Simulation summary

amorphous InGaZnO4, O atom (neighbours Zn at 2.01 Å (which has 4 O), In at 2.12 Å (5 O), In at 2.15 Å (5 O), Ga at 2.19 Å (4 O); 3.83 Å from the defect) at an O vacancy holding one H (charge -1; as H on metal; the missing O was bonded to 2 In and 1 Zn; nearest metals In at 1.8 Å, In at 1.9 Å, Zn at 2.2 Å, Ga at 2.8 Å and Ga at 3.0 Å) by LAK ΔSCF on r2SCAN geometries (remark: not checked against measurements; a learned potential made the glass; the structure isn't a minimum in HSE06; it may ionize in a larger cell; metals trap two of the electrons, and in HSE06 such forms are almost never as stable as charge +1; without the cell's charged background, about 0.2 eV higher per unit of positive charge) → O 1s core-level binding energy shift relative to the O average in the defect-free film -0.26 eV
amorphous GaZnO_x (Ga/Zn = 1/2), O atom (neighbours Ga at 1.82 Å (which has 4 O), Zn at 1.93 Å (4 O), Zn at 2.10 Å (5 O); 2.74 Å from the defect) at interstitial H (charge -1; as H on metal; nearest metals Zn at 1.6 Å, Zn at 1.7 Å, Zn at 2.9 Å, Zn at 3.1 Å and Ga at 3.2 Å) by r2SCAN ΔSCF (remark: not checked against measurements; a learned potential made the glass; usually not the lowest form at this charge; without the cell's charged background, about 0.2 eV higher per unit of positive charge) → O 1s core-level binding energy shift relative to the O average in the defect-free film -0.86 eV
amorphous HfO2 film on amorphous SiO2, O atom (bonded to 1 Si at 1.63 Å and 2 Hf at 2.15 to 2.17 Å; 4.7 Å from the defect's centre; 0.2 Å into the amorphous SiO2 from the interface) at an O vacancy with added 2 F (charge 0; 0.8 Å into the amorphous HfO2 from the interface) in a stack by PBEsol ΔSCF on HSE06 geometries (remark: atoms' shifts narrowly missed their lab check; one small model of the interface; includes a wider rearrangement of the stack) → EB(O 1s, with defect) − EB(O 1s, same atom without defect) 0.81 eV, initial-state part of the defect-induced O 1s BE shift (same atom, with vs. without the defect) 0.91 eV, screening part of the defect-induced O 1s core-level shift (same atom, with vs. without the defect) -0.10 eV
bare wurtzite ZnO(10-10), O atom (bonded to H and C; donating an H bond to O) of intact adsorbed HCOOH, coverage 0.75 per nm² by PBEsol ΔSCF on r2SCAN+rVV10 geometries (remark: not checked against measurements; at best metastable, as a reacted form is lower) → O 1s core-level shift (CLS) from the O with H and C as bonded neighbors in an isolated HCOOH molecule -2.85 eV
bare Ti(0001), O atom (in O2Ru; bonded to Ru, and to 3 Ti of the surface; one of 2 alike) of reacted RuO4 (split into ORu (on Ti) and 3 × O (on Ti)), coverage 0.84 per nm² by RPBE ΔSCF on r2SCAN+rVV10 geometries (remark: not checked against measurements; other products may be lower) → O 1s binding energy shift relative to O bonded to Ru in gas-phase RuO4 (work function of the adsorbate-free surface added) -4.08 eV
amorphous GaZnO_x (Ga/Zn = 5/1), O atom (neighbours Ga at 1.83 Å (which has 4 O), Ga at 1.92 Å (4 O), Zn at 1.98 Å (4 O); 2.48 Å from the defect) at an O vacancy holding one H (charge +1; as H on metal; the missing O was bonded to 3 Ga; nearest metals Ga at 1.8 Å, Ga at 2.3 Å, Ga at 3.1 Å, Zn at 3.1 Å and Ga at 3.5 Å) by LAK ΔSCF on r2SCAN geometries (remark: not checked against measurements; a learned potential made the glass; without the cell's charged background, about 0.2 eV higher per unit of positive charge) → O 1s core-level binding energy shift relative to the O average in the defect-free film 0.19 eV
amorphous InGaO_x (In/Ga = 1/2), O atom (of a hydroxyl; neighbours Ga at 1.91 Å (which has 4 O), In at 2.29 Å (6 O), In at 2.33 Å (6 O); H at 0.991 Å; 0.99 Å from the defect) at interstitial H (charge +1; as a hydroxyl; nearest metals Ga at 2.4 Å, Ga at 2.5 Å, In at 2.5 Å, Ga at 2.6 Å and In at 2.8 Å) by r2SCAN ΔSCF (remark: a learned potential made the glass; without the cell's charged background, about 0.2 eV higher per unit of positive charge) → O 1s core-level binding energy shift relative to the O average in the defect-free film 1.67 eV
amorphous InZnO_x (In/Zn = 1/2), O atom (of a hydroxyl; neighbours Zn at 1.96 Å (which has 4 O), Zn at 2.00 Å (5 O), In at 2.20 Å (6 O); H at 0.993 Å; 0.99 Å from the defect) at two interstitial H from a split H2 (charge 0; as one H on metal and a hydroxyl; the metals nearest to either H are Zn at 1.6 Å, Zn at 2.4 Å, Zn at 2.4 Å, Zn at 2.5 Å and In at 2.6 Å) by HSE06 ΔSCF on r2SCAN geometries (remark: a learned potential made the glass) → O 1s core-level binding energy shift relative to the O average in the defect-free film 1.56 eV
SiO2/4H-SiC (polar faces), O atom (bonded to 1 H at 1.02 Å and 2 Si at 1.76 to 1.81 Å; bonded to the added H; 2.7 Å into the amorphous SiO2 from the interface at the Si face (0001) of 4H-SiC) at an O vacancy with added 2 H (charge +2; 1.2 Å into the amorphous SiO2 from the interface at the Si face (0001) of 4H-SiC) in a stack by HSE06 ΔSCF (remark: atoms' shifts narrowly missed their lab check; one small model of the interface; the passivant doesn't stay bonded at the defect) → EB(O 1s, with defect) − EB(O 1s, same atom without defect) 2.87 eV
amorphous InZnO_x (In/Zn = 2/1), O atom (neighbours In at 2.08 Å (which has 5 O), In at 2.18 Å (5 O), In at 2.24 Å (6 O), In at 2.53 Å (6 O); 1.98 Å from the defect) at an O vacancy (charge +2; the missing O was bonded to 3 In; nearest metals In at 2.0 Å, In at 2.0 Å, In at 2.2 Å, In at 3.4 Å and In at 3.4 Å) by LAK ΔSCF on r2SCAN geometries (remark: not checked against measurements; a learned potential made the glass; without the cell's charged background, about 0.2 eV higher per unit of positive charge) → O 1s core-level binding energy shift relative to the O average in the defect-free film 0.21 eV
SiO2 on Si(001), O atom (bonded to 2 Si at 1.62 to 1.65 Å with an angle of 137°; 2.3 Å from the defect's centre; 1.9 Å into the amorphous SiO2 from the interface) at a Si dangling bond (backed by three O) with added Br (charge 0; 2.9 Å into the amorphous SiO2 from the interface) in a stack by r2SCAN ΔSCF on HSE06 geometries (remark: atoms' shifts narrowly missed their lab check; one small model of the interface) → O 1s CLS vs. mean BE inside defect-free a-SiO2 -0.36 eV
a-In–Ga–Zn–O with cation ratio In:Ga:Zn = 2:1:3, O atom (of a hydroxyl; neighbours Zn at 1.95 Å (which has 4 O), Zn at 2.03 Å (5 O), In at 2.40 Å (5 O); H at 0.970 Å; 0.97 Å from the defect) at interstitial H (charge -1; as a hydroxyl; nearest metals Zn at 2.5 Å, Zn at 2.5 Å, In at 2.7 Å, Ga at 2.7 Å and Zn at 3.2 Å) by HSE06 ΔSCF on r2SCAN geometries (remark: a learned potential made the glass; it may ionize in a larger cell; metals trap two of the electrons, and in HSE06 such forms are almost never as stable as charge +1; without the cell's charged background, about 0.2 eV higher per unit of positive charge) → O 1s core-level binding energy shift relative to the O average in the defect-free film 1.88 eV
W(110)/a-Al2O3/W(110) (+6.2 O/nm²), O atom (bonded to 3 Al at 1.75 to 1.80 Å; 2.4 Å from the defect's centre; 3.4 Å into the amorphous Al2O3 from the electrode's outer plane) at F on O's site (1.8 Å into the amorphous Al2O3 from the electrode's outer plane) in a stack by LAK ΔSCF on r2SCAN geometries (remark: atoms' shifts narrowly missed their lab check; one small model of the interface; the stack has a lower, rebuilt form; includes a wider rearrangement of the stack; atoms move off their sites) → EB(O 1s, with defect) − EB(O 1s, same atom without defect) -0.51 eV
HfZrO4 (Pc), Sr on Hf's site next to Y on Hf's site, polar orthorhombic phase, Hf and Zr in alternate (001) planes, charge -1, atom: O with 1 O at 1.49 Å, 1 Zr at 2.14 Å, 1 Y at 2.24 Å and 1 Sr at 2.48 Å, 2.2 Å from the defect by HSE06 ΔSCF on r2SCAN geometries (remark: such values missed their lab check) → O 1s BE shift referenced to the same crystallographic site in the pristine host 3.05 eV, O 1s core-level binding energy shift relative to the average over O sites in the perfect crystal 2.81 eV
amorphous GaZnO_x (Ga/Zn = 1/5), O atom (neighbours Ga at 1.80 Å (which has 3 O), Ga at 1.86 Å (4 O), Zn at 1.99 Å (4 O); 2.76 Å from the defect) at an O vacancy (charge +2; the missing O was bonded to 2 Ga and 1 Zn; nearest metals Ga at 2.1 Å, Zn at 2.6 Å, Zn at 3.0 Å, Ga at 3.3 Å and Zn at 3.4 Å) by r2SCAN ΔSCF (remark: not checked against measurements; a learned potential made the glass; without the cell's charged background, about 0.2 eV higher per unit of positive charge) → O 1s core-level binding energy shift relative to the O average in the defect-free film 0.87 eV
MgO, B_Mg–F_O, charge +2, atom: O with 1 B at 1.41 Å and 4 Mg at 2.19 to 2.24 Å, 1.4 Å from the defect by PBEsol ΔSCF on r2SCAN geometries (remark: such values missed their lab check) → ΔBE(O 1s) vs. defect-free bulk 2.64 eV
hydroxylated (-111) surface of monoclinic HfO2 with 2.3 terminal and 2.3 bridging OH groups per nm², O atom (in C11H19O2; bonded to C, and to Hf of the surface; accepting an H bond from O; one of 2 alike) of reacted 2,2,6,6-tetramethyl-3,5-heptanedione (enol) (split into C11H19O2 (on Hf) and H (on O)), surface coverage 0.57 nm⁻² by r2SCAN ΔSCF on r2SCAN+rVV10 geometries (remark: not checked against measurements; other products may be lower) → core-level O 1s binding-energy shift (relative to O bonded to C in gaseous Hthd) -0.31 eV, initial-state part of the O 1s shift (relative to O bonded to C in gaseous Hthd) 0.83 eV, final-state (screening) part of the O 1s shift (relative to O bonded to C in gaseous Hthd) -1.14 eV
(010)-oriented monoclinic HfO2 between two (001)-oriented TiN electrodes with O added at an areal density of 7.5 nm⁻², O atom (bonded to 1 H at 0.99 Å, 1 Ti at 2.04 Å and 2 Hf at 2.25 to 2.51 Å; bonded to the added H; 2.2 Å into the monoclinic HfO2(010) from the electrode's outer plane) at interstitial H (2.1 Å into the monoclinic HfO2(010) from the electrode's outer plane) in a stack by LAK ΔSCF on r2SCAN geometries (remark: atoms' shifts narrowly missed their lab check; one small model of the interface) → EB(O 1s, with defect) − EB(O 1s, same atom without defect) 1.70 eV
hexagonal La2O3 (P-3m1, No. 164), Y_La–Y_La, charge 0, atom: O with 2 Y at 2.24 to 2.33 Å and 2 La at 2.35 Å, 2.2 Å from the defect by HSE06 ΔSCF on r2SCAN geometries (remark: such values missed their lab check) → O 1s BE shift referenced to the same crystallographic site in the pristine host 0.01 eV, O 1s core-level binding energy shift relative to the average over O sites in the perfect crystal 0.15 eV
Si4O5N2 on (001)-oriented Si, O atom (bonded to 2 Si at 1.61 to 1.67 Å with an angle of 168°; 4.8 Å from the defect's centre; 0.5 Å into the amorphous Si4O5N2 from the interface) at an O vacancy with added H (charge -1; 2.1 Å into the amorphous Si4O5N2 from the interface) in a stack by PBEsol ΔSCF on HSE06 geometries (remark: atoms' shifts narrowly missed their lab check; one small model of the interface) → EB(O 1s, with defect) − EB(O 1s, same atom without defect) -0.39 eV, initial-state part of the defect-induced O 1s BE shift (same atom, with vs. without the defect) -0.38 eV, screening part of the defect-induced O 1s core-level shift (same atom, with vs. without the defect) -0.01 eV
α-quartz GeO2, Hf_Ge–H_i, charge +1, atom: O with 1 H at 1.02 Å, 1 Ge at 1.83 Å and 1 Hf at 2.08 Å, 1.0 Å from the defect by r2SCAN ΔSCF (remark: such values missed their lab check) → ΔBE(O 1s) vs. defect-free bulk 2.36 eV, initial-state O 1s binding-energy shift with respect to the pristine crystal 1.99 eV, final-state term of the O 1s CLS (referenced to the defect-free bulk) 0.37 eV
a-In–Ga–Zn–O with cation ratio In:Ga:Zn = 2:1:2, O atom (neighbours Zn at 1.95 Å (which has 5 O), Ga at 1.95 Å (5 O), In at 2.06 Å (6 O); 2.4 Å from the defect) at interstitial H (charge -1; as H on metal; nearest metals Ga at 1.7 Å, In at 1.8 Å, Zn at 3.0 Å, In at 3.0 Å and Zn at 3.1 Å) by HSE06 ΔSCF on r2SCAN geometries (remark: not checked against measurements; a learned potential made the glass; usually not the lowest form at this charge; includes a lasting rearrangement of the glass; without the cell's charged background, about 0.2 eV higher per unit of positive charge) → O 1s core-level binding energy shift relative to the O average in the defect-free film -0.66 eV
α-cristobalite SiO2 (101) with silanol number αOH = 4.9 nm⁻² (single silanols), O atom (in C6H15O6Si; bonded to C and O) of the adsorbed product of the step O-Si(OEt)3* + O3 → O-Si(OEt)2(OCHMe-OOOH)* (earlier: Si(OEt)4 binds at O-H and loses OEt as EtOH), surface coverage 0.61 nm⁻² by PBEsol ΔSCF on r2SCAN+rVV10 geometries (remark: not checked against measurements; the product may have lower forms) → O 1s core-level shift with respect to O bound to another O in gaseous O3 -2.29 eV
a-In–Ga–Zn–O with cation ratio In:Ga:Zn = 5:1:3, O atom (neighbours Zn at 1.95 Å (which has 4 O), In at 2.10 Å (5 O), In at 2.20 Å (5 O), In at 2.37 Å (6 O); 1.8 Å from the defect) at an O vacancy (charge +2; the missing O was bonded to 2 In and 2 Zn; nearest metals Zn at 1.8 Å, Zn at 2.0 Å, In at 2.4 Å, In at 2.4 Å and Ga at 3.1 Å) by HSE06 ΔSCF on r2SCAN geometries (remark: not checked against measurements; a learned potential made the glass; includes a lasting rearrangement of the glass; without the cell's charged background, about 0.2 eV higher per unit of positive charge) → O 1s core-level binding energy shift relative to the O average in the defect-free film 0.19 eV